DFT results

| compound | symmetry | system | method | mean nearest-neighbour distance [Å] | separation of the film's two opposite outermost atomic planes [Å] | minimum atomic pair distance r_min [Å] |
|---|---|---|---|---|---|---|
| Hf2IrPd | C2/m | (001) surface, 19.9 Å film | r²SCAN | 2.707 | 19.45 | 2.622 |